Simulation summary

We ran r²SCAN+rVV10 on the (31-1) face of C6H8MnO4 in C2/c, no. 15 (terminated by H (out of HCO), with O (out of H2O), H, H (out of HC), C (out of HC), 2 H (out of H2O), C, H, CO (out of HCO) and MnHC2 beneath, from the bulk band edges) and found that its ionization energy is 5.47 eV.

We ran r²SCAN on the (01-15) surface of SmCuO2 in R-3m (ending in half a plane of SmO2 over Cu, from the bulk band edges) (remark: 4f levels left out) and found that its ionization energy is 5.18 eV.

We ran HSE on the (001) face of C16H36Ag2N4O5 in C2, no. 5 (H-terminated, with H, CH, CH (out of CH2) and H beneath, from the bulk band edges) and found that its ionization energy is 5.29 eV.

We ran HSE on the (10-12) surface of Al5C3N in P63/mmc (ending in half a plane of Al over Al, half a plane of N, C, half a plane of Al and Al, from the bulk band edges) and found that its ionization energy is 4.20 eV.